amorphous HfO2 film surface with an areal OH density of 6.7/nm², reaction O-H* + MoCl5 → O-MoCl4* + HCl at a full inhibitor layer of (dimethylamino)trimethylsilane (bound by SiMe3(NMe2) + H* → SiC3H9* + C2H7N; 2.5 per nm²), A = 1.19 nm² per cell
functional: rev-vdW-DF2//r2SCAN+rVV10
remark: not checked against measurements; a product has no bond to the surface, and might desorb; a surface atom is drawn up, over an unknown barrier; one patch of a glass that a learned potential made; the separated products may be too high
overall energy change of reaction from isolated reactants to isolated products: -0.88 eV

Si–N bond cleavage in Si(CH2SiH3)(OH)2-NHSiH3 (a cluster model of SiCN) by OH⁻ in aqueous solution, extra explicit waters: 3, etchant: 1 M, mechanism: associative
functional: LC-ωPBE-D3(BJ)/SMD//B3LYP-D4
remark: this method missed its lab check; ωB97M-V's Si-N barriers are far below those from measured etch rates
free energy of activation ΔG_act (25 °C, max. rise from reactants or any prior minimum): 74.0 kJ mol⁻¹
log10 of the Eyring rate constant per bond (s⁻¹) at 25 °C and 1 M etchant: -0.2

monoclinic InGaZnO4 [P2/m], silver on the gallium site, ordered cation arrangement, most stable geometry at each charge q
functional: HSEsol
remark: not checked against measurements
relaxation volume of the defect with charge +1, electron chemical potential at the VBM: 7.8 Å^3
ΔV_rel (q = +1, E_F = E_C): 11.4 Å^3

polar Pca2₁ HfO2 containing Sm on 12.5% of cation sites together with compensating O-site vacancies on 3.12% of O sites, fully relaxed, one Hf28Sm4O62 special quasirandom structure (SQS), single-domain, x_1 along the long axis and x_3 along P, with P referenced to fluorite
functional: DFT-r2SCAN
remark: not checked against measurements
stiffness coefficient C11: 320 GPa
stiffness coefficient C22: 371 GPa
stiffness coefficient C33: 375 GPa
stiffness coefficient C23: 130 GPa
stiffness coefficient C13: 107 GPa
stiffness coefficient C12: 137 GPa

P at the Σ5 twist boundary on the (001) plane of bcc Mo, solute coverage of 1.01 nm⁻²
functional: DFT-PBEsol
remark: the same calculation in r2SCAN missed its lab check
segregation energy at the most stable site, relative to the most stable site in bulk Mo (negative = bound): -1.51 eV

tetragonal WSi2 [I4/mmm], free-standing (110) slab, 0.68 nm thick,, 3 layers of atoms, upper face decorated with ordered chlorine adatoms (5.6 nm⁻²), J ∥ [1-1-1], T = 300 K
functional: PBEsol on rescaled r2SCAN geometries
remark: not checked against measurements
width-normalised Sharvin conductance G_Sh/W: 5.78 G₀/nm
area-specific ballistic conductance G_bal/A: 0.658 ×10¹⁵ S/m²
(G_bal/A)/(G_bal/A)_bulk: 3.92
conductivity normalised by its bulk value at the same constant τ: 1.66
percentage of ballistic conductance carried by majority-spin electrons: 48 %
ballistic conductance normalised by that of the bare film for the same transport direction: 0.783

gas-phase reaction Bi(NHtBu)3 → Bi(NH2)(NHtBu)2 + Me2C=CH2
functional: PBE0-D3(BJ)
remark: not checked against measurements
enthalpy of activation, ΔH‡, at T = 298 K for one step: 251.1 kJ mol⁻¹
molar entropy of activation for one step at 298 K and 1 bar: 9 J/(mol K)

the reaction CHOH* → HCO* + H* on Ru(0001)
functional: harmonic transition-state theory on r2SCAN+rVV10//rev-vdW-DF2
remark: the same calculation in rev-vdW-DF2 missed its lab check on barriers
log10(k_f/s⁻¹) at 200 °C: 6.7
log10(k_f/s⁻¹) at 300 °C: 7.8
log10(k_f/s⁻¹) at 400 °C: 8.7
common logarithm of the rate constant of the back reaction in s⁻¹ per site, at 300 °C and unit coverages: 0.5